Q: What does HISS give for orthorhombic MoCr₃V₁₀Ti₂ (Pmmm)?
A: The near-Fermi-level density of states (DOS, window half-width ≈ 0.4 eV) is 0.934 states/eV per atom and the mixing energy relative to TiV₅Mo₂ and TiV₅Cr₂ in the I4/mmm structure is -0.145 meV atom⁻¹.

Task: estimate the r2SCAN meta-GGA result for Pb substituting for Sb in BaLaPd2Sb2 (P-3m1) (1 in 8).
Answer: near-Fermi-level density of states (DOS, window half-width ≈ 0.4 eV) 0.403 states/eV per atom

Task: estimate the DFT (PBEsol) result for Ti_{Ta} in orthorhombic CoTaSi (Pnma) (1 in 8).
Answer: near-Fermi-level density of states (DOS, window half-width ≈ 0.4 eV) 0.510 states/eV per atom

Q: What does DFT (PBEsol) give for neutral Va_{Pd} in tetragonal PdFeYSi₂ (I-4m2) (25-atom cell)?
A: The near-Fermi-level density of states (DOS, window half-width ≈ 0.4 eV) is 0.612 states/eV per atom.

Q: What does DFT-LDA give for rhombohedral Ge₇Si₅C₂ (R3m)?
A: The near-Fermi-level density of states (DOS, window half-width ≈ 0.4 eV) is 0.084 states/eV per atom.

Task: estimate the DFT-LDA result for CoRhNi4Si6 (I4/mmm).
Answer: near-Fermi-level density of states (DOS, window half-width ≈ 0.4 eV) 0.505 states/eV per atom

Task: estimate the DFT (PBEsol) result for tetragonal Ni₁₂Pt₃Fe (I4/mmm).
Answer: near-Fermi-level density of states (DOS, window half-width ≈ 0.4 eV) 1.340 states/eV per atom, near-EF spin polarization -49.83 % and maximum spin magnetic moment on a single atom 2.944 μ_B

Q: What does HSE06 hybrid DFT give for TaRhNi4 (F-43m)?
A: The near-Fermi-level density of states (DOS, window half-width ≈ 0.4 eV) is 0.611 states/eV per atom, the GH is 112.3 GPa, the Young's modulus E in the Hill approximation is 294.1 GPa, the elastic stiffness constant C11 is 409.1 GPa, the elastic stiffness constant C12 is 180.9 GPa and the elastic stiffness constant C44 is 111.2 GPa.

Q: What does rVV10 give for neutral Ga_{Zn} in tetragonal Ga₂ZnSc₃ (P4/mmm) (24-atom cell)?
A: The near-Fermi-level density of states (DOS, window half-width ≈ 0.4 eV) is 0.586 states/eV per atom.

Task: estimate the r2SCAN meta-GGA result for vanadium incorporated on the hafnium sublattice in orthorhombic CrHfSi (Pnma) (1 in 8).
Answer: near-Fermi-level density of states (DOS, window half-width ≈ 0.4 eV) 0.625 states/eV per atom

Task: estimate the HSE06 hybrid DFT result for Pb substituting for Al in Nb3Mo3PtAl (R3) (1 in 4).
Answer: near-Fermi-level density of states (DOS, window half-width ≈ 0.4 eV) 0.740 states/eV per atom

Task: estimate the DFT-LDA result for Pt_{Pd} (next to 1 Bi, 7 Pd and 3 Se) in monoclinic BiPd₄Se (C2/m) (1 in 16).
Answer: near-Fermi-level density of states (DOS, window half-width ≈ 0.4 eV) 0.512 states/eV per atom

Task: estimate the HSE06 hybrid DFT result for Pb_{V} (14-fold site) in orthorhombic V₆NbTa₃Si₆ (Amm2) (16.7% Pb).
Answer: near-Fermi-level density of states (DOS, window half-width ≈ 0.4 eV) 0.470 states/eV per atom

Task: estimate the DFT (PBEsol) result for Pt2AgTe3 (P-3m1).
Answer: near-Fermi-level density of states (DOS, window half-width ≈ 0.4 eV) 0.348 states/eV per atom

Task: estimate the MGGAC result for monoclinic Pt₃V (P2₁/m).
Answer: near-Fermi-level density of states (DOS, window half-width ≈ 0.4 eV) 0.803 states/eV per atom

Task: estimate the HISS result for HfAlC2 (P4/mmm).
Answer: near-Fermi-level density of states (DOS, window half-width ≈ 0.4 eV) 0.439 states/eV per atom